Simulation summary

rev-vdW-DF2 run on a-SiO2 (4.1 OH/nm²), band of the umbrella of CH3 bonded to N (2 modes per cell) at the reacting site after the step O-H* + O-Hf(NEtMe)3* → (O)2Hf(NEtMe)2* + HNEtMe (earlier: Hf(NEtMe)4 binds at O-H and loses NEtMe as HNEtMe), in-plane cell area of 1.5 nm² (remark: such values missed their lab check in r2SCAN+rVV10; one small patch, and a learned potential made the glass; the product may have lower forms) finished: intensity-weighted ⟨ν̃_harm⟩ = 1403 cm^-1
transition-state theory on optB88-vdW//r2SCAN+rVV10 (no better than guessing on published processes) run on bare Cu(111) surface relative to amorphous HfO2 with 6.7 OH nm⁻², initial uptake of MoO2Cl2 after the inhibitor butanethiol (100 Pa; a layer with a one-molecule gap in each cell wherever it stays), precursor pressure at the surface 10 Pa (remark: r2SCAN+rVV10 missed its lab check on sticking probabilities; first steps on ideal surfaces, not a film's selectivity; one patch of a glass that a learned potential made; the limits are for a further step that takes 1 s or no time; this approach missed its lab check on selectivity) finished: lower limit of log10 r_uptake(Cu(111)) − log10 r_uptake(HfO2) at 250 °C = -9.5, maximum log10 ratio of uptake rates, Cu(111) over HfO2, at 250 °C (upper bound) = 0.1
r2SCAN on r2SCAN+rVV10 geometries run on bare Rh(111) surface, O atom (in CO; bonded to C; one of 2 alike) of reacted Mo(CO)6 (split into C4MoO4 (on Rh) and 2 × CO (on Rh)), surface concentration Γ = 1.01 nm⁻² (remark: other products may be lower) finished: ground-state QTAIM charge of O = -1.09 e, Bader charge of O with the core hole (hole charge included) = -0.72 e, Bader electrons gained by the adsorbate upon core-hole creation (overestimates the charge transfer) = 0.92
r2SCAN run on Si_db (back-bonded to two Si and one O) in the vicinity of the interface of HfO2/SiO2 on a Si(001) substrate (model no. 2), 0.5 Å into the Si from interface 1, the upper (001) face of Si against SiO2, total charge +1, reaction: Si-H + H on an anion → bare Si + H2 (remark: one path at one site in one model; the reactants have a lower arrangement; the same calculation in HSE06 missed its lab check) finished: energy of the initial state with respect to a lone neutral dangling bond, a free H2 molecule and a hole at the Si VBM = -0.08 eV
PBEsol ΔSCF on r2SCAN+rVV10 geometries run on bare Mo(110) surface, B atom (in BCl; bonded to Cl, and to 4 Mo of the surface) of reacted BCl3 (split into BCl (on Mo) and 2 × Cl (on Mo)), surface concentration Γ = 0.89 nm⁻² (remark: its lab check passed, but had no case like this; other products may be lower) finished: binding energy Eb of the boron 1s level with respect to the Fermi energy after calibration to one experimental line = 188.85 eV
transition-state theory on r2SCAN+rVV10 (no better than guessing on published processes) run on clean TiN(100) vs. a-HfO2 with 6.7 OH/nm², initial uptake of tetrakis(dimethylamido)hafnium after the inhibitor bis(dimethylamino)dimethylsilane (100 Pa; a layer with a one-molecule gap in each cell wherever it stays), precursor pressure at the surface 10 Pa (remark: this method missed its lab check on sticking probabilities; first steps on ideal surfaces, not a film's selectivity; one patch of a glass that a learned potential made; this approach missed its lab check on selectivity; uptake on HfO2 may be too high; uptake on TiN(100) may be too high) finished: log₁₀ of the uptake selectivity ratio, TiN(100) over HfO2, at 150 °C = 0.0, log₁₀ of the uptake selectivity ratio, TiN(100) over HfO2, at 250 °C = 0.0, log₁₀ of the uptake selectivity ratio, TiN(100) over HfO2, at 350 °C = 0.0
r2SCAN + Boltzmann transport with a constant mean free path run on Pd13Ga5 (space group C2/m), r2SCAN structure, axes b < c < a (remark: this method missed its lab check) finished: apparent Hall density at T = 295 K based on the magnitude of the average RH = 2.83 ×10²² cm⁻³, Hall-effect mobility at 295 K per nm of carrier mean free path = 1.01 cm2/V·s
r2SCAN with a full core hole run on indium gallium oxide (amorphous, 1 In per 1 Ga), O atom (of a hydroxyl; neighbours Ga at 1.96 Å (which has 5 O), In at 2.09 Å (6 O); H at 1.008 Å; 1.01 Å from the defect) at interstitial H (charge +1; as a hydroxyl; nearest metals Ga at 2.5 Å, Ga at 2.7 Å, In at 2.7 Å, In at 2.7 Å and Ga at 2.8 Å), 1 eV smearing, energy calibration from the experimental ZnO peak position (remark: not checked against measurements; a learned potential made the glass) finished: O K-edge XAS peak cross-section (1st of 2 peaks) = 0.90 Mb, σ_peak (O K-edge, 2nd of 2 peaks) = 1.25 Mb
r2SCAN ΔSCF on HSE06 geometries run on Si4O5N2 on (001)-oriented Si, Si atom (bonded to 1 H at 1.47 Å and 3 Si at 2.33 to 2.34 Å; 1.0 Å into the Si from the interface) in a stack (remark: atoms' shifts narrowly missed their lab check; one small model of the interface; the frozen core made Si's shifts 12% too large in test molecules) finished: silicon 2p binding energy minus its average over the interior of the Si layer = -0.06 eV
r2SCAN+rVV10 run on wurtzite AlN with Zn on 16.7% of the cation sites and Si on 16.7% of the cation sites, (0001) film at 0% biaxial strain, one quasi-random Al32Zn8Si8N48 cell finished: average Born effective charge of N perpendicular to the c axis = -2.54 e, average cc component of the Born effective charge tensor of N = -2.68 e
PBEsol on r2SCAN+rVV10 geometries run on a shorted capacitor of polar (Pca21) Hf0.5Zr0.5O2 (111) between Ru(0001) electrodes, 6 cation planes thick, ordered alloy, hcp Ru strained to fit the film, abrupt single-domain model, polarization counted from cubic fluorite, with 1/2 H added for each outermost cation at its top interface, polarized away from the top interface (remark: not checked against measurements; includes any change in the interface's reconstruction) finished: energy change from the stoichiometric interface (relative to H2 at 0 K, uncorrected) = -0.33 eV per H added
ωB97M-V//ωB97X-D3(BJ) run on gas-phase dissociation SnMe3(NCO)⁻ → SnMe2(NCO)⁻ + CH3 (remark: not checked against measurements) finished: E_diss at 0 K = 0.68 eV
optB88-vdW//rev-vdW-DF2 run on Ti(NH2)(ads) → Ti(NH)(ads) + H(ads) on TiN(100) with mixed N/Ti termination (remark: this method puts whole depositions too far uphill) finished: reaction energy for separately adsorbed reactants and products = 0.45 eV
ωB97M-V//PBE0-D3(BJ) run on gas-phase reaction Co(iPr-amd)2 → Co(iPr-amd)(CH3) + CH3CH(CH3)NC(CH3)NCHCH3, iPr-amd: N,N'-diisopropylacetamidinate (remark: not checked against measurements) finished: enthalpy of reaction at 298 K = 242.5 kJ mol⁻¹
RPBE run on ruthenium aluminide (space group Pm-3m, #221), stretched along [110], otherwise unconstrained (remark: the same calculation in r2SCAN missed its lab check; in r2SCAN an instability sets in before the peak) finished: theoretical tensile strength, taken at the first true-stress peak = 32.9 GPa
transition-state theory on PBEsol run on one Mo atom coadsorbed with 0.25 monolayer of C on Ru(0001) (remark: not checked against measurements; the added element's arrangement is assumed; the prefactor is assumed, and may be tenfold off) finished: hopping rate per path in the easiest direction at 25 °C = 900 s⁻¹, hopping rate per path in the easiest direction at 100 °C = 110000 s⁻¹, hopping rate per path in the easiest direction at 250 °C = 2.7e+07 s⁻¹, hopping rate per path in the easiest direction at 400 °C = 6.2e+08 s⁻¹
HSE06 run on monoclinic HfO2 (space group P21/c), interstitial B, charge +2, spin 1/2, about C1 symmetry, nucleus: B with 3 O at 1.44 to 1.48 Å and 3 Hf at 2.60 to 2.71 Å, part of the defect and with the most spin (remark: this charge is never the stable one; in a test radical the isotropic part was over 25% off the all-electron value) finished: boron-11 hyperfine tensor eigenvalue closest to zero = 259 MHz, principal ¹¹B hyperfine coupling constant with the second-largest absolute value = 261 MHz, ¹¹B principal hyperfine component Azz (largest in magnitude) = 349 MHz, core contribution to A_iso(¹¹B) = -32.0 MHz
optB88-vdW//rev-vdW-DF2 run on SiH3OC(CH3)(CHC(CH3)(O)) adsorbed on Ir(211) (remark: the same calculation in rev-vdW-DF2 missed its lab check on binding energies; a lower, chelated state may have been missed; some starts fell apart, so it may be short-lived) finished: free energy of adsorption with harmonic vibrational contributions at 200 °C and 10 Pa = -1.33 eV, free energy of adsorption with harmonic vibrational contributions at 300 °C and 10 Pa = -1.03 eV, free energy of adsorption with harmonic vibrational contributions at 400 °C and 10 Pa = -0.72 eV
LAK on r2SCAN geometries run on amorphous InGaZnO4, O atom (bonded to 2 In and 2 Zn; 3.19 Å from the defect) at an O vacancy holding one H (charge -1; as H on metal; the missing O was bonded to 2 In and 2 Zn; nearest metals In at 2.0 Å, Zn at 2.0 Å, In at 2.5 Å, Zn at 2.8 Å and Ga at 3.6 Å) (remark: such values missed their lab check; a learned potential made the glass; it may ionize in a larger cell; metals trap two of the electrons, and in HSE06 such forms are almost never as stable as charge +1) finished: ¹⁷O quadrupolar coupling constant C_Q = -3.02 MHz
LDA run on parallel bilayer of H-MoTe2 midway between AbA BcB and AbA CaC stacking, out-of-plane pressure of 1 GPa, stacking labeled bottom to top, anions in uppercase (remark: not checked against measurements) finished: generalised stacking-fault enthalpy measured from the AbA BcB registry = 37.77 meV per unit cell, vertical separation between the closest atomic planes of neighboring layers = 3.367 Å
scalar-relativistic CCSD(T) run on isolated neutral Sr–Ba diatomic system, zero of energy at infinitely separated atoms, lowest electronic state obtained (remark: not checked against measurements) finished: interaction energy at a separation of 1.4 Å = 71.62 eV, interaction energy at a separation of 1.5 Å = 51.56 eV, interaction energy at a separation of 1.6 Å = 37.84 eV, interaction energy at a separation of 1.8 Å = 20.65 eV, interaction energy at a separation of 2 Å = 11.47 eV, interaction energy at a separation of 2.2 Å = 6.601 eV
r2SCAN run on substitutional magnesium (Mg_In) with additional hydrogen near the a-HfO2/a-In2O3 heterointerface, 3.0 Å into the a-In2O3 from interface 1 (remark: one site in one model; shallow levels aren't counted; its depth differs with its charge) finished: stable charge state q at EF = EV (amorphous In2O3) = 2 e, stable charge state with the Fermi level at the conduction band minimum of a-In2O3 = 0.00 e
HSE06 run on β-Ga2O3 (space group C2/m), Os on Ga's site, in its lowest form at each charge (remark: the supercell may bias an open shell's anisotropy; not checked against measurements) finished: lowest of the three principal elastic dipole components, charge +2, Fermi level pinned to the VBM (positive = lattice dilation) = 2.3 eV, second-largest principal value of the elastic dipole tensor Pij at q = +2 with the Fermi level at the valence band edge (positive sign for expansion) = 5.6 eV, largest principal value of the elastic dipole tensor in charge state +2 with the Fermi level at the VBM (positive for lattice expansion) = 6.0 eV
PBEsol on HSE06 geometries run on monoclinic zirconia, Fe_Zr, charge -1, spin 5/2, about C1 symmetry, nucleus: O with 1 Fe at 1.96 Å and 2 Zr at 2.03 to 2.14 Å, 1.96 Å from the atom with the most spin finished: isotropic ¹⁷O hyperfine constant A_iso = -13.2 MHz, ¹⁷O anisotropic HFCC A_aniso (A∥ = A_iso + 2A_aniso) = -2.52 MHz, CQ(¹⁷O) = -1.22 MHz, atomic spin population (Voronoi partitioning) = 0.176 electrons
harmonic transition-state theory on optB88-vdW//rev-vdW-DF2 run on elementary step Al(N(CH3)2)Cl* → Cl* + Al(N(CH3)2)* on the Al/Ni termination of NiAl(110) (remark: the same calculation in rev-vdW-DF2 missed its lab check on barriers) finished: log10 of the forward rate coefficient in s⁻¹ at 200 °C = 3.0, log10 of the forward rate coefficient in s⁻¹ at 300 °C = 4.9, log10 of the forward rate coefficient in s⁻¹ at 400 °C = 6.3, log₁₀(k_−1/s⁻¹), reverse step, per site with θ = 1 for each reacting adsorbate, T = 300 °C = 12.6
r2SCAN + SOC + Boltzmann transport with a constant mean free path run on Sn2Al2Sr3 (space group Immm, #71), r2SCAN-relaxed structure, a < b < c (remark: not checked against measurements) finished: transverse Lorentz-force magnetoresistance Δρ/ρ (mean over three axes, B × MFP = 100 T nm) = 0.64 %, transverse Lorentz-force magnetoresistance Δρ/ρ (mean over three axes, B × MFP = 1000 T nm) = 33 %, orbital contribution to the longitudinal magnetoresistance at Bλ = 100 T nm, averaged over x, y and z = 0.25 %, orbital contribution to the longitudinal magnetoresistance at Bλ = 1000 T nm, averaged over x, y and z = 9.8 %
collision-limit rate theory on CCSD(T)//ωB97X-D3(BJ) run on the gas-phase ligand exchange Ti(CH3)Cl3 + AlH3 → TiH(CH3)Cl2 + AlH2Cl (remark: not checked against measurements; no saddle was found, and the real rate may be far lower) finished: upper limit to log₁₀ k at 100 °C (high-pressure limit, k in cm³ molecule⁻¹ s⁻¹) = -12.3, upper limit to log₁₀ k at 200 °C (high-pressure limit, k in cm³ molecule⁻¹ s⁻¹) = -11.3, upper limit to log₁₀ k at 300 °C (high-pressure limit, k in cm³ molecule⁻¹ s⁻¹) = -10.6, upper limit to log₁₀ k at 400 °C (high-pressure limit, k in cm³ molecule⁻¹ s⁻¹) = -10.2
transition-state theory on optB88-vdW//r2SCAN+rVV10 run on Cl-passivated Si(100)-2×1 with each dimer atom bonded to one Cl, reaction Cl* + SiMe3(NMe2) → NMe2* + SiMe3Cl (SiMe3(NMe2) = (dimethylamino)trimethylsilane), surface cell area 1.18 nm², p = 10 Pa (remark: r2SCAN+rVV10 missed its lab check on sticking probabilities; a higher saddle may lie on the way) finished: Arrhenius activation energy of the surface reaction starting from the adsorbed state at 250 °C = 1.91 eV, common logarithm of the forward reaction rate coefficient (per second, from the adsorbed state) at 250 °C = -9.6, log10 of the rate constant of the reverse reaction in s⁻¹ at 250 °C = -9.4, lg of the reactive collision probability at the surface at 250 °C = -21.5
rev-vdW-DF2 run on reaction Hf(N(CH3)2)3N* → Hf(N(CH3)2)3* + N* on Hf/N-terminated HfN(100) (remark: this method missed its lab check; the program warned about an electronic state) finished: forward activation barrier from the adsorbed reactant = 2.95 eV
r2SCAN ΔSCF on r2SCAN+rVV10 geometries run on clean CoSi2(111) surface with Si–Co–Si trilayer termination, C atom (bonded to 2 H, N and C; one of 4 alike) of intact adsorbed Hf(NEtMe)4, surface concentration Γ = 0.91 nm⁻² (remark: not checked against measurements) finished: initial-state part of the C 1s shift (relative to C bonded to 2 H, N and C in gaseous Hf(NEtMe)4, after adding the adsorbate-free surface's work function) = 2.02 eV
r2SCAN+rVV10 run on tetragonal (P42/nmc) HfO2 co-doped with 6.25 at.% Gd and 6.25 at.% Ta (cation basis), cell and ions relaxed to zero stress, single Hf28Gd2Ta2O64 SQS cell (remark: not checked against measurements; the tetragonal cell is distorted, and is tetragonal only on average; 4f levels left out) finished: computed electronic band gap (counting any defect levels) = 4.34 eV
rev-vdW-DF2 run on GaMe3 adsorbed on bare NiSi(010), in the setting Pnma, whose b is the shortest axis, coverage 0.89 per nm², reacted: split into GaCH3 (on Ni and Si) and 2 × CH3 (on Si), 2 Ga-C bonds opened (remark: not checked against measurements; the thin slab distorts; the surface is metastable, as it has a lower form; other products may be lower) finished: reactive adsorption energy E_ads vs. gas-phase adsorbate (more negative = stronger binding) = -2.54 eV